formula  case  method  remark  change in the electrostatic potential step (vacuum above minus below) [mV]  switchable 2D polarization (half the magnitude of the change in the vertical dipole per area) [pC/m]
a bilayer of GaSe-type Ga2SSe (S-Ga-Ga-Se from the bottom) on H-MoTe2 sliding from AbA BaaB to AbA CbbC stacking  sites lettered from the bottom, anions in capitals, strained to a common lattice  HSE06-D3(BJ) on r2SCAN+rVV10 geometries  not checked against measurements  16.1  0.071
0°-aligned MgBr2-on-HfSe2 heterobilayer shifting laterally from AbC AbC to AbC BcA registry  sites lettered from the bottom, anions in capitals, strained to a common lattice  HSE06-D3(BJ) on r2SCAN+rVV10 geometries  not checked against measurements  -35.5  0.157
0°-aligned MgCl2-on-PtS2 heterobilayer shifting laterally from AbC AbC to AbC BcA registry  sites lettered from the bottom, anions in capitals, strained to a common lattice  HSE06-D3(BJ) on r2SCAN+rVV10 geometries  not checked against measurements  -58.4  0.259
ZrSSe(S-Zr-Se)/PtSe2 on sliding AbC AcB → AbC BaC, ZrSSe on top and its atoms listed from the bottom  sites lettered from the bottom, anions in capitals, strained to a common lattice  HSE06-D3(BJ) on r2SCAN+rVV10 geometries  not checked against measurements  -79.2  0.351
bilayer of MoSiGeN4 (N-Si-N-Mo-N-Ge-N from the bottom) on WSi2N4 sliding from AbBcBbA BcCaCcB to AbBcBbA CaAbAaC stacking  sites lettered from the bottom, anions in capitals, strained to a common lattice  HSE06-D3(BJ) on r2SCAN+rVV10 geometries  not checked against measurements  -282.5  1.251
ZrSSe (Se-Zr-S from the bottom) on SnSe2 bilayer sliding from AbC AbC to AbC BcA stacking  sites lettered from the bottom, anions in capitals, strained to a common lattice  HSE06-D3(BJ) on r2SCAN+rVV10 geometries  not checked against measurements  49.7  0.220
bilayer of BiTeBr (Te-Bi-Br from the bottom) on BiTeBr (Br-Bi-Te from the bottom) sliding from AcB CaB to AcB AbC stacking  sites lettered from the bottom, anions in capitals  HSE06-D3(BJ) on r2SCAN+rVV10 geometries  not checked against measurements  66.4  0.294